Calculated properties

Compound & Case & Method & Remark & Result \\
\hline
amorphous In-Ga-Zn oxide (In:Ga:Zn = 1:2:1) & In atom (neighbours O at 2.08, 2.09, 2.15, 2.28 and 2.31 Å; H at 2.03 Å; nearest metal In at 3.05 Å; 2.03 Å from the defect) with the most spin in its sphere at an O vacancy holding two H (charge +1; as H2; the missing O was bonded to 2 In, 1 Ga and 1 Zn; nearest metals Zn at 2.3 Å, In at 2.3 Å, In at 2.5 Å, Ga at 2.5 Å and In at 3.3 Å) & r²SCAN & not checked against measurements; a learned potential made the glass; this method's Ga and In couplings were 30 to 70% too small in two measured radicals; the isotropic part lacks core polarization; this form is never the stable one in HSE06 & isotropic ¹¹⁵In hyperfine coupling 1402 MHz; principal ¹¹⁵In hyperfine value (smallest in size) 1350 MHz; principal ¹¹⁵In hyperfine value (middle in size) 1358 MHz; principal ¹¹⁵In hyperfine value (largest in size) 1499 MHz \\
low-density non-crystalline InGaZnO4 (mass density 4.75 g/cm³) & In atom (neighbours O at 2.02, 2.07, 2.12, 2.19 and 2.35 Å; nearest metal Zn at 3.11 Å; 3.92 Å from the defect) at an O vacancy (charge +1; the missing O was bonded to 1 In, 2 Ga and 1 Zn; nearest metals Ga at 1.9 Å, Ga at 2.1 Å, In at 2.3 Å, Zn at 2.5 Å and Ga at 2.9 Å) & r²SCAN & not checked against measurements; a learned potential made the glass; this method's Ga and In couplings were 30 to 70% too small in two measured radicals; the isotropic part lacks core polarization; this form is never the stable one in HSE06 & isotropic ¹¹⁵In hyperfine coupling 159 MHz; principal ¹¹⁵In hyperfine value (smallest in size) 158 MHz; principal ¹¹⁵In hyperfine value (middle in size) 158 MHz; principal ¹¹⁵In hyperfine value (largest in size) 162 MHz \\
amorphous In-Ga oxide (In:Ga = 1:1) & In atom (neighbours O at 2.15, 2.16, 2.19, 2.22 and 2.25 Å; nearest metal Ga at 3.20 Å; 4.97 Å from the defect) at an O vacancy (charge +1; the missing O was bonded to 2 In and 1 Ga; nearest metals In at 1.9 Å, In at 2.0 Å, Ga at 2.3 Å, Ga at 3.6 Å and Ga at 3.6 Å) & HSE06 on r2SCAN geometries & not checked against measurements; a learned potential made the glass; this method's Ga and In couplings were 30 to 70% too small in two measured radicals; the isotropic part lacks core polarization; this form is never the stable one in HSE06 & isotropic ¹¹⁵In hyperfine coupling 78.1 MHz; principal ¹¹⁵In hyperfine value (smallest in size) 77.0 MHz; principal ¹¹⁵In hyperfine value (middle in size) 77.1 MHz; principal ¹¹⁵In hyperfine value (largest in size) 80.3 MHz \\
amorphous mixed oxide of indium, gallium and zinc in the atomic proportions 2:1:1 & metal with the most spin at an O vacancy (charge +1) & HSE06 on r2SCAN geometries & not checked against measurements; a learned potential made the glass; this method's Ga and In couplings were 30 to 70% too small in two measured radicals; the isotropic part lacks core polarization; such forms are almost never the stable ones; most sites may ionize in a larger cell & isotropic ¹¹⁵In hyperfine coupling (mean over 17 sites where that is In) 2614 MHz; isotropic ¹¹⁵In hyperfine coupling (lowest of 17 sites where that is In) 1409 MHz; isotropic ¹¹⁵In hyperfine coupling (highest of 17 sites where that is In) 4307 MHz; scatter (1σ) of the isotropic ¹¹⁵In hyperfine coupling (over 17 sites where that is In) 1020 MHz; isotropic ¹¹⁵In hyperfine coupling (mean over the 10 sites where it's bonded to 4 O) 2962 MHz; isotropic ¹¹⁵In hyperfine coupling (mean over the 7 sites where it's bonded to 5 O) 2116 MHz \\
amorphous mixed oxide of indium, gallium and zinc in the atomic proportions 1:4:1 & In atom (neighbours O at 2.11, 2.12 and 2.16 Å; nearest metal Ga at 3.35 Å; 1.6 Å from the defect) with the most spin in its sphere at an O vacancy (charge +1; the missing O was bonded to 1 In and 2 Ga; nearest metals In at 1.6 Å, Ga at 2.6 Å, Ga at 3.1 Å, Zn at 3.3 Å and Ga at 3.4 Å) & r²SCAN & not checked against measurements; a learned potential made the glass; this method's Ga and In couplings were 30 to 70% too small in two measured radicals; the isotropic part lacks core polarization; this form is never the stable one in HSE06 & isotropic ¹¹⁵In hyperfine coupling 6768 MHz; principal ¹¹⁵In hyperfine value (smallest in size) 6678 MHz; principal ¹¹⁵In hyperfine value (middle in size) 6680 MHz; principal ¹¹⁵In hyperfine value (largest in size) 6947 MHz \\
amorphous mixed oxide of indium, gallium and zinc in the atomic proportions 1:3:6 & In atom (neighbours O at 2.09, 2.10, 2.11, 2.24, 2.30 and 2.31 Å; nearest metal Zn at 2.98 Å; 4.73 Å from the defect) at an O vacancy (charge +1; the missing O was bonded to 4 Zn; nearest metals Zn at 1.8 Å, Zn at 2.1 Å, Zn at 2.7 Å, Zn at 2.8 Å and Ga at 3.5 Å) & LAK on r2SCAN geometries & not checked against measurements; a learned potential made the glass; the isotropic part lacks core polarization; this form is never the stable one in HSE06 & isotropic ¹¹⁵In hyperfine coupling 37.2 MHz; principal ¹¹⁵In hyperfine value (smallest in size) 36.6 MHz; principal ¹¹⁵In hyperfine value (middle in size) 36.8 MHz; principal ¹¹⁵In hyperfine value (largest in size) 38.3 MHz \\
amorphous mixed oxide of indium, gallium and zinc in the atomic proportions 2:1:2 & In atom (neighbours O at 2.06, 2.07, 2.09, 2.21 and 2.31 Å; nearest metal Zn at 2.92 Å; 5.73 Å from the defect) at an O vacancy holding one H (charge 0; as H on metal; the missing O was bonded to 1 In, 1 Ga and 1 Zn; nearest metals Ga at 1.8 Å, Zn at 1.9 Å, In at 2.7 Å, Zn at 3.0 Å and Zn at 3.3 Å) & HSE06 on r2SCAN geometries & not checked against measurements; a learned potential made the glass; it may ionize in a larger cell; this method's Ga and In couplings were 30 to 70% too small in two measured radicals; the isotropic part lacks core polarization; this form is never the stable one in HSE06 & isotropic ¹¹⁵In hyperfine coupling 125 MHz; principal ¹¹⁵In hyperfine value (smallest in size) 121 MHz; principal ¹¹⁵In hyperfine value (middle in size) 122 MHz; principal ¹¹⁵In hyperfine value (largest in size) 133 MHz \\
amorphous mixed oxide of indium, gallium and zinc in the atomic proportions 4:2:3 & In atom (neighbours O at 2.03, 2.08, 2.09 and 2.54 Å; nearest metal Ga at 3.05 Å; 1.94 Å from the defect) with the most spin in its sphere at an O vacancy (charge +1; the missing O was bonded to 2 In and 2 Zn; nearest metals In at 1.9 Å, Zn at 2.2 Å, In at 2.3 Å, Zn at 2.6 Å and In at 3.4 Å) & HSE06 on r2SCAN geometries & not checked against measurements; a learned potential made the glass; this method's Ga and In couplings were 30 to 70% too small in two measured radicals; the isotropic part lacks core polarization; this form is never the stable one in HSE06 & isotropic ¹¹⁵In hyperfine coupling 2596 MHz; principal ¹¹⁵In hyperfine value (smallest in size) 2513 MHz; principal ¹¹⁵In hyperfine value (middle in size) 2516 MHz; principal ¹¹⁵In hyperfine value (largest in size) 2759 MHz \\
amorphous In-Ga-Zn oxide (In:Ga:Zn = 2:3:1) & In atom (neighbours O at 2.09, 2.11, 2.13, 2.21 and 2.32 Å; nearest metal In at 2.99 Å; 1.93 Å from the defect) at an O vacancy holding one H (charge 0; as H on metal; the missing O was bonded to 2 In, 1 Ga and 1 Zn; nearest metals In at 1.9 Å, In at 2.0 Å, In at 2.6 Å, In at 2.8 Å and Ga at 3.4 Å) & HSE06 on r2SCAN geometries & not checked against measurements; a learned potential made the glass; this method's Ga and In couplings were 30 to 70% too small in two measured radicals; the isotropic part lacks core polarization; this form is never the stable one in HSE06 & isotropic ¹¹⁵In hyperfine coupling 830 MHz; principal ¹¹⁵In hyperfine value (smallest in size) 782 MHz; principal ¹¹⁵In hyperfine value (middle in size) 784 MHz; principal ¹¹⁵In hyperfine value (largest in size) 924 MHz \\
amorphous indium gallium oxide with an atomic In:Ga ratio of 3:1 & In atom (neighbours O at 2.11, 2.19, 2.20, 2.22 and 2.40 Å; nearest metal In at 3.06 Å; 2.1 Å from the defect) with the most spin in its sphere at an O vacancy (charge +1; the missing O was bonded to 3 In and 1 Ga; nearest metals In at 2.1 Å, In at 2.1 Å, Ga at 2.4 Å, In at 2.6 Å and In at 3.6 Å) & r²SCAN & not checked against measurements; a learned potential made the glass; it may ionize in a larger cell; this method's Ga and In couplings were 30 to 70% too small in two measured radicals; the isotropic part lacks core polarization; this form is never the stable one in HSE06 & isotropic ¹¹⁵In hyperfine coupling 2273 MHz; principal ¹¹⁵In hyperfine value (smallest in size) 2216 MHz; principal ¹¹⁵In hyperfine value (middle in size) 2218 MHz; principal ¹¹⁵In hyperfine value (largest in size) 2385 MHz \\
amorphous mixed oxide of indium, gallium and zinc in the atomic proportions 5:1:3 & In atom (neighbours O at 2.14, 2.18, 2.18, 2.20 and 2.20 Å; nearest metal In at 3.26 Å; 4.83 Å from the defect) at an O vacancy (charge +1; the missing O was bonded to 2 In, 1 Ga and 1 Zn; nearest metals Ga at 2.1 Å, In at 2.2 Å, In at 2.5 Å, Zn at 2.5 Å and In at 3.5 Å) & HSE06 on r2SCAN geometries & not checked against measurements; a learned potential made the glass; the structure isn't a minimum in HSE06; it may ionize in a larger cell; this method's Ga and In couplings were 30 to 70% too small in two measured radicals; the isotropic part lacks core polarization; this form is never the stable one in HSE06 & isotropic ¹¹⁵In hyperfine coupling 129 MHz; principal ¹¹⁵In hyperfine value (smallest in size) 127 MHz; principal ¹¹⁵In hyperfine value (middle in size) 127 MHz; principal ¹¹⁵In hyperfine value (largest in size) 133 MHz \\
amorphous indium gallium oxide with an atomic In:Ga ratio of 1:2 & In atom (neighbours O at 2.10, 2.11, 2.12, 2.18 and 2.29 Å; nearest metal Ga at 3.22 Å; 3.1 Å from the defect) at an O vacancy (charge +1; the missing O was bonded to 1 In and 2 Ga; nearest metals In at 2.1 Å, Ga at 2.3 Å, Ga at 2.4 Å, In at 3.1 Å and Ga at 3.5 Å) & r²SCAN & not checked against measurements; a learned potential made the glass; this method's Ga and In couplings were 30 to 70% too small in two measured radicals; the isotropic part lacks core polarization; this form is never the stable one in HSE06 & isotropic ¹¹⁵In hyperfine coupling 149 MHz; principal ¹¹⁵In hyperfine value (smallest in size) 145 MHz; principal ¹¹⁵In hyperfine value (middle in size) 146 MHz; principal ¹¹⁵In hyperfine value (largest in size) 155 MHz \\
amorphous In-Ga-Zn oxide (In:Ga:Zn = 3:1:1) & In atom (neighbours O at 2.12, 2.12, 2.13, 2.19 and 2.27 Å; nearest metal In at 3.10 Å; 4.94 Å from the defect) at an O vacancy (charge +1; the missing O was bonded to 2 In, 1 Ga and 1 Zn; nearest metals Ga at 1.9 Å, In at 2.4 Å, In at 2.5 Å, Zn at 2.5 Å and In at 3.6 Å) & HSE06 on r2SCAN geometries & not checked against measurements; a learned potential made the glass; it may ionize in a larger cell; this method's Ga and In couplings were 30 to 70% too small in two measured radicals; the isotropic part lacks core polarization; this form is never the stable one in HSE06 & isotropic ¹¹⁵In hyperfine coupling 262 MHz; principal ¹¹⁵In hyperfine value (smallest in size) 259 MHz; principal ¹¹⁵In hyperfine value (middle in size) 259 MHz; principal ¹¹⁵In hyperfine value (largest in size) 267 MHz \\
amorphous In-Zn oxide (In:Zn = 5:1) & In atom (neighbours O at 2.01, 2.11, 2.12, 2.14 and 2.21 Å; nearest metal In at 3.15 Å; 5.15 Å from the defect) at an O vacancy (charge +1; the missing O was bonded to 1 In and 2 Zn; nearest metals Zn at 1.8 Å, In at 2.0 Å, Zn at 2.3 Å, In at 3.1 Å and In at 3.6 Å) & LAK on r2SCAN geometries & not checked against measurements; a learned potential made the glass; it may ionize in a larger cell; the isotropic part lacks core polarization; this form is never the stable one in HSE06 & isotropic ¹¹⁵In hyperfine coupling 56.7 MHz; principal ¹¹⁵In hyperfine value (smallest in size) 53.9 MHz; principal ¹¹⁵In hyperfine value (middle in size) 54.3 MHz; principal ¹¹⁵In hyperfine value (largest in size) 61.9 MHz \\
amorphous mixed oxide of indium, gallium and zinc in the atomic proportions 3:2:1 & In atom (neighbours O at 2.04, 2.06, 2.11, 2.22 and 2.36 Å; nearest metal Ga at 3.17 Å; 2.56 Å from the defect) at an O vacancy (charge +1; the missing O was bonded to 1 In, 1 Ga and 1 Zn; nearest metals Ga at 1.9 Å, Zn at 2.5 Å, In at 2.6 Å, In at 3.1 Å and Ga at 3.4 Å) & HSE06 on r2SCAN geometries & not checked against measurements; a learned potential made the glass; it may ionize in a larger cell; this method's Ga and In couplings were 30 to 70% too small in two measured radicals; the isotropic part lacks core polarization; this form is never the stable one in HSE06 & isotropic ¹¹⁵In hyperfine coupling 111 MHz; principal ¹¹⁵In hyperfine value (smallest in size) 109 MHz; principal ¹¹⁵In hyperfine value (middle in size) 109 MHz; principal ¹¹⁵In hyperfine value (largest in size) 116 MHz \\
amorphous indium gallium oxide with an atomic In:Ga ratio of 1:5 & In atom (neighbours O at 2.00, 2.08, 2.08, 2.09 and 2.64 Å; nearest metal Ga at 3.10 Å; 6.16 Å from the defect) at an O vacancy (charge +1; the missing O was bonded to 3 Ga; nearest metals Ga at 1.7 Å, Ga at 2.7 Å, Ga at 2.7 Å, Ga at 3.2 Å and Ga at 3.3 Å) & HSE06 on r2SCAN geometries & not checked against measurements; a learned potential made the glass; this method's Ga and In couplings were 30 to 70% too small in two measured radicals; the isotropic part lacks core polarization; this form is never the stable one in HSE06 & isotropic ¹¹⁵In hyperfine coupling 23.6 MHz; principal ¹¹⁵In hyperfine value (smallest in size) 23.3 MHz; principal ¹¹⁵In hyperfine value (middle in size) 23.6 MHz; principal ¹¹⁵In hyperfine value (largest in size) 23.8 MHz \\
amorphous In-Ga-Zn oxide (In:Ga:Zn = 4:1:1) & In atom (neighbours O at 2.05, 2.12, 2.14 and 2.32 Å; nearest metal Zn at 3.21 Å; 1.99 Å from the defect) with the most spin in its sphere at an O vacancy (charge +1; the missing O was bonded to 3 In and 1 Zn; nearest metals In at 2.0 Å, In at 2.3 Å, Zn at 2.4 Å, In at 2.4 Å and Zn at 3.2 Å) & HSE06 on r2SCAN geometries & not checked against measurements; a learned potential made the glass; it may ionize in a larger cell; this method's Ga and In couplings were 30 to 70% too small in two measured radicals; the isotropic part lacks core polarization; this form is never the stable one in HSE06 & isotropic ¹¹⁵In hyperfine coupling 2907 MHz; principal ¹¹⁵In hyperfine value (smallest in size) 2827 MHz; principal ¹¹⁵In hyperfine value (middle in size) 2830 MHz; principal ¹¹⁵In hyperfine value (largest in size) 3065 MHz \\
amorphous mixed oxide of indium, gallium and zinc in the atomic proportions 3:1:2 & In atom (neighbours O at 2.08, 2.14, 2.16, 2.18 and 2.25 Å; nearest metal In at 3.27 Å; 4.51 Å from the defect) at an O vacancy (charge +1; the missing O was bonded to 2 In and 1 Ga; nearest metals In at 1.9 Å, In at 2.1 Å, Ga at 2.3 Å, In at 3.3 Å and In at 3.7 Å) & r²SCAN & not checked against measurements; a learned potential made the glass; it may ionize in a larger cell; this method's Ga and In couplings were 30 to 70% too small in two measured radicals; the isotropic part lacks core polarization; this form is never the stable one in HSE06 & isotropic ¹¹⁵In hyperfine coupling 141 MHz; principal ¹¹⁵In hyperfine value (smallest in size) 138 MHz; principal ¹¹⁵In hyperfine value (middle in size) 139 MHz; principal ¹¹⁵In hyperfine value (largest in size) 146 MHz \\
amorphous In-Ga-Zn oxide (In:Ga:Zn = 5:1:6) & In atom (neighbours O at 2.14, 2.14, 2.15, 2.18, 2.20 and 2.36 Å; nearest metal Zn at 2.99 Å; 4.17 Å from the defect) at an O vacancy holding two H (charge +1; as two H on metals; the missing O was bonded to 2 In and 1 Ga; nearest metals Ga at 1.7 Å, In at 2.1 Å, Zn at 3.1 Å, In at 3.3 Å and Zn at 3.3 Å) & HSE06 on r2SCAN geometries & a learned potential made the glass; the structure isn't a minimum in HSE06; this method's Ga and In couplings were 30 to 70% too small in two measured radicals; the isotropic part lacks core polarization; this form is never the stable one in HSE06 & isotropic ¹¹⁵In hyperfine coupling -23.4 MHz; principal ¹¹⁵In hyperfine value (smallest in size) -19.5 MHz; principal ¹¹⁵In hyperfine value (middle in size) -25.1 MHz; principal ¹¹⁵In hyperfine value (largest in size) -25.7 MHz \\
amorphous In-Zn oxide (In:Zn = 1:5) & In atom (neighbours O at 2.11, 2.12, 2.17, 2.20 and 2.26 Å; nearest metal In at 3.10 Å; 5.67 Å from the defect) at an O vacancy (charge +1; the missing O was bonded to 3 In; nearest metals In at 1.9 Å, In at 2.2 Å, In at 2.9 Å, Zn at 3.1 Å and Zn at 3.2 Å) & LAK on r2SCAN geometries & not checked against measurements; a learned potential made the glass; it may ionize in a larger cell; the isotropic part lacks core polarization; this form is never the stable one in HSE06 & isotropic ¹¹⁵In hyperfine coupling 23.6 MHz; principal ¹¹⁵In hyperfine value (smallest in size) 23.5 MHz; principal ¹¹⁵In hyperfine value (middle in size) 23.5 MHz; principal ¹¹⁵In hyperfine value (largest in size) 23.8 MHz \\
amorphous In-Ga-Zn oxide (In:Ga:Zn = 1:3:2) & In atom (neighbours O at 2.10, 2.10, 2.10, 2.15 and 2.27 Å; nearest metal Ga at 2.98 Å; 4.73 Å from the defect) at an O vacancy (charge +1; the missing O was bonded to 1 In and 2 Ga; nearest metals In at 2.1 Å, Ga at 2.1 Å, Ga at 2.8 Å, Ga at 3.2 Å and Ga at 3.3 Å) & HSE06 on r2SCAN geometries & not checked against measurements; a learned potential made the glass; it may ionize in a larger cell; this method's Ga and In couplings were 30 to 70% too small in two measured radicals; the isotropic part lacks core polarization; this form is never the stable one in HSE06 & isotropic ¹¹⁵In hyperfine coupling 262 MHz; principal ¹¹⁵In hyperfine value (smallest in size) 258 MHz; principal ¹¹⁵In hyperfine value (middle in size) 258 MHz; principal ¹¹⁵In hyperfine value (largest in size) 271 MHz \\
amorphous mixed oxide of indium, gallium and zinc in the atomic proportions 10:1:1 & In atom (neighbours O at 2.14, 2.16, 2.17, 2.18, 2.18 and 2.39 Å; nearest metal Ga at 3.02 Å; 5.08 Å from the defect) at an O vacancy (charge +1; the missing O was bonded to 3 In; nearest metals In at 1.7 Å, In at 2.2 Å, In at 2.3 Å, In at 3.2 Å and In at 3.6 Å) & HSE06 on r2SCAN geometries & not checked against measurements; a learned potential made the glass; this method's Ga and In couplings were 30 to 70% too small in two measured radicals; the isotropic part lacks core polarization; this form is never the stable one in HSE06 & isotropic ¹¹⁵In hyperfine coupling 53.5 MHz; principal ¹¹⁵In hyperfine value (smallest in size) 51.1 MHz; principal ¹¹⁵In hyperfine value (middle in size) 51.5 MHz; principal ¹¹⁵In hyperfine value (largest in size) 57.8 MHz \\
amorphous indium zinc oxide with an atomic In:Zn ratio of 1:2 & In atom (neighbours O at 2.12, 2.17, 2.18, 2.19 and 2.20 Å; nearest metal Zn at 2.87 Å; 2.19 Å from the defect) at an O vacancy (charge +1; the missing O was bonded to 3 In and 2 Zn; nearest metals Zn at 1.8 Å, In at 2.2 Å, In at 2.4 Å, Zn at 2.5 Å and In at 2.7 Å) & HSE06 on r2SCAN geometries & not checked against measurements; a learned potential made the glass; it may ionize in a larger cell; this method's Ga and In couplings were 30 to 70% too small in two measured radicals; the isotropic part lacks core polarization; this form is never the stable one in HSE06 & isotropic ¹¹⁵In hyperfine coupling 1156 MHz; principal ¹¹⁵In hyperfine value (smallest in size) 1108 MHz; principal ¹¹⁵In hyperfine value (middle in size) 1110 MHz; principal ¹¹⁵In hyperfine value (largest in size) 1250 MHz \\
amorphous indium zinc oxide with an atomic In:Zn ratio of 1:1 & In atom (neighbours O at 2.03, 2.07, 2.10, 2.22 and 2.35 Å; H at 2.42 Å; nearest metal Zn at 3.18 Å; 2.42 Å from the defect) at interstitial H (charge 0; as H on metal; nearest metals Zn at 1.6 Å, Zn at 1.9 Å, In at 2.4 Å, Zn at 3.1 Å and Zn at 3.2 Å) & r²SCAN & a learned potential made the glass; the structure isn't a minimum in HSE06; this method's Ga and In couplings were 30 to 70% too small in two measured radicals; the isotropic part lacks core polarization; this form is never the stable one in HSE06 & isotropic ¹¹⁵In hyperfine coupling -70.0 MHz; principal ¹¹⁵In hyperfine value (smallest in size) -67.0 MHz; principal ¹¹⁵In hyperfine value (middle in size) -71.0 MHz; principal ¹¹⁵In hyperfine value (largest in size) -72.0 MHz \\
amorphous indium zinc oxide with an atomic In:Zn ratio of 2:1 & In atom (neighbours O at 2.02, 2.07, 2.10, 2.29 and 2.37 Å; nearest metal Zn at 2.78 Å; 2.72 Å from the defect) at an O vacancy holding one H (charge 0; as H on metal; the missing O was bonded to 3 In; nearest metals In at 2.0 Å, In at 2.0 Å, In at 2.7 Å, In at 3.4 Å and In at 3.5 Å) & HSE06 on r2SCAN geometries & not checked against measurements; a learned potential made the glass; it may ionize in a larger cell; this method's Ga and In couplings were 30 to 70% too small in two measured radicals; the isotropic part lacks core polarization; this form is never the stable one in HSE06 & isotropic ¹¹⁵In hyperfine coupling -36.3 MHz; principal ¹¹⁵In hyperfine value (smallest in size) -21.7 MHz; principal ¹¹⁵In hyperfine value (middle in size) -43.6 MHz; principal ¹¹⁵In hyperfine value (largest in size) -43.7 MHz \\